WCoNi₂ intermetallic (I4/mmm) | PBEsol | elastic constant C13: 214.7 GPa | elastic constant C33: 415.4 GPa | elastic constant C44: 164.5 GPa | Poisson's ratio (Hill average): 0.310 | longitudinal speed of sound in a polycrystal: 5.866 km/s | transverse speed of sound in a polycrystal: 3.076 km/s
Co2Pd3Ni (P3m1) | PBEsol | elastic constant C13: 138.4 GPa | elastic constant C33: 348.8 GPa | elastic constant C44: 48.92 GPa | largest spin moment on one atom: 1.855 μB | Poisson's ratio (Hill average): 0.344 | longitudinal speed of sound in a polycrystal: 5.385 km/s
La₂TeH₄ (R-3m) | PBEsol | elastic constant C13: 30.91 GPa | elastic constant C33: 129.1 GPa | elastic constant C44: 30.76 GPa | Poisson's ratio (Hill average): 0.250
calcium lead iodide Ca₂PbI₆ (P-31m) | rVV10 | elastic constant C13: 10.72 GPa | elastic constant C33: 22.98 GPa | elastic constant C44: 7.19 GPa | Poisson's ratio (Hill average): 0.292
BaCuBi intermetallic (P-6m2) | PBEsol | elastic constant C13: 19.60 GPa | elastic constant C33: 68.65 GPa | elastic constant C44: 23.26 GPa | Poisson's ratio (Hill average): 0.255 | longitudinal speed of sound in a polycrystal: 3.214 km/s | transverse speed of sound in a polycrystal: 1.844 km/s
NbCu₂ intermetallic (I4/mmm) | PBEsol | elastic constant C13: 152.0 GPa | elastic constant C33: 218.1 GPa | elastic constant C44: 112.2 GPa | Poisson's ratio (Hill average): 0.349 | longitudinal speed of sound in a polycrystal: 5.289 km/s | transverse speed of sound in a polycrystal: 2.547 km/s
CoCu₂Al₄ intermetallic (R-3m) | PBEsol | elastic constant C13: 74.72 GPa | elastic constant C33: 267.2 GPa | elastic constant C44: 66.31 GPa | largest spin moment on one atom: 0.650 μB | Poisson's ratio (Hill average): 0.289 | longitudinal speed of sound in a polycrystal: 6.266 km/s
ScMnPb intermetallic (P4/nmm) | PBEsol | elastic constant C13: 54.52 GPa | elastic constant C33: 129.8 GPa | elastic constant C44: 23.10 GPa | largest spin moment on one atom: 2.500 μB | Poisson's ratio (Hill average): 0.317 | longitudinal speed of sound in a polycrystal: 3.910 km/s
Na₃Ba₃AsSb₂ (P-62m) | PBEsol | elastic constant C13: 19.46 GPa | elastic constant C33: 59.06 GPa | elastic constant C44: 24.39 GPa | Poisson's ratio (Hill average): 0.230 | longitudinal speed of sound in a polycrystal: 3.546 km/s | transverse speed of sound in a polycrystal: 2.100 km/s
scandium zirconium tantalum oxide ScZrTaO₆ (P4₂nm) | PBEsol | elastic constant C13: 144.1 GPa | elastic constant C33: 449.5 GPa | elastic constant C44: 93.07 GPa | Poisson's ratio (Hill average): 0.300 | longitudinal speed of sound in a polycrystal: 7.315 km/s | transverse speed of sound in a polycrystal: 3.907 km/s
rubidium silver gold hydride Rb₂AgAuH₆ (I4/mmm) | PBEsol | elastic constant C13: 12.95 GPa | elastic constant C33: 30.09 GPa | elastic constant C44: 14.73 GPa | Poisson's ratio (Hill average): 0.222 | longitudinal speed of sound in a polycrystal: 2.514 km/s | transverse speed of sound in a polycrystal: 1.502 km/s
Mn2Te3 (P63/mcm) | PBEsol | elastic constant C13: 20.54 GPa | elastic constant C33: 84.00 GPa | elastic constant C44: 39.58 GPa | largest spin moment on one atom: 3.059 μB | longitudinal speed of sound in a polycrystal: 3.363 km/s | transverse speed of sound in a polycrystal: 2.128 km/s
BaSrCa2Sb2O (I4mm) | PBEsol | elastic constant C13: 23.45 GPa | elastic constant C33: 68.47 GPa | elastic constant C44: 22.93 GPa | Poisson's ratio (Hill average): 0.231 | longitudinal speed of sound in a polycrystal: 4.206 km/s | transverse speed of sound in a polycrystal: 2.488 km/s
magnesium chromium oxide MgCrO₃ (R-3) | PBEsol | elastic constant C13: 107.9 GPa | elastic constant C33: 270.4 GPa | elastic constant C44: 73.50 GPa | largest spin moment on one atom: 1.752 μB | Poisson's ratio (Hill average): 0.307 | longitudinal speed of sound in a polycrystal: 8.095 km/s
magnesium silver tin selenide MgAg₂SnSe₄ (I-42m) | PBEsol | elastic constant C13: 46.37 GPa | elastic constant C33: 63.82 GPa | elastic constant C44: 18.60 GPa | Poisson's ratio (Hill average): 0.386
ordered Ba₀.₅Sr₀.₅Cl₂ (R-3m) | PBEsol | elastic constant C13: 28.71 GPa | elastic constant C33: 50.36 GPa | elastic constant C44: 17.54 GPa | Poisson's ratio (Hill average): 0.332 | longitudinal speed of sound in a polycrystal: 3.951 km/s | transverse speed of sound in a polycrystal: 1.980 km/s